DFT results

Q: What does CCSD(T)//ωB97X-D3(BJ) give for the gas-phase ion-pair formation e⁻ + AsHPh → AsH⁻ + Ph⁺ + e⁻ (remark: not checked against measurements)?
A: The thermochemical threshold at 0 K is 10.26 eV.

Q: What does PBE0-D3(BJ)//ωB97X-D3(BJ) give for dissociative attachment of a free electron to an isolated PbBr molecule producing Pb and Br⁻ (remark: not checked against measurements; an atom's spin-orbit lowering may be too small)?
A: The thermochemical threshold at 0 K is -0.38 eV.

Q: What does CCSD(T)//ωB97X-D3(BJ) give for the gas-phase dissociative electron attachment e⁻ + 1,4-C6H4(NH2)2 → C6H7N2 (SMILES [NH]c1ccc(N)cc1) + H⁻ (parent molecule: 1,4-diaminobenzene) (remark: not checked against measurements)?
A: The thermochemical threshold at 0 K is 2.96 eV.

Q: What does B2GP-PLYP-D3(BJ)//ωB97X-D3(BJ) give for gas-phase dissociative attachment (e + PtCl2(CO)2 → CO + PtCl2(CO)⁻) (remark: not checked against measurements)?
A: The thermochemical threshold at 0 K is -1.30 eV.

Q: What does r2SCAN-D4//ωB97X-D3(BJ) give for the electron-attachment-induced cleavage of vapor-phase SbOBr3 into neutral SbBr3 and the atomic oxygen anion (remark: not checked against measurements)?
A: The thermochemical threshold at 0 K is 1.00 eV.

Task: estimate the B2GP-PLYP-D3(BJ)//ωB97X-D3(BJ) result for the gas-phase dissociative ionization e⁻ + HfMe(NMe2) → Hf(NMe2) + CH3⁺ + 2 e⁻ (remark: not checked against measurements; the spin-orbit correction may lower a closed shell slightly too much).
Answer: thermochemical threshold at 0 K 12.79 eV

Q: What does B2GP-PLYP-D3(BJ)//ωB97X-D3(BJ) give for the gas-phase dissociative ionization e⁻ + AlCl(OMe) → Al(OMe) + Cl⁺ + 2 e⁻ (remark: not checked against measurements)?
A: The thermochemical threshold at 0 K is 15.86 eV.

Q: What does B2GP-PLYP-D3(BJ)//ωB97X-D3(BJ) give for the electron-attachment-induced cleavage of vapor-phase SeOF4 into neutral SeOF3 and the atomic fluorine anion (remark: not checked against measurements)?
A: The thermochemical threshold at 0 K is -0.36 eV.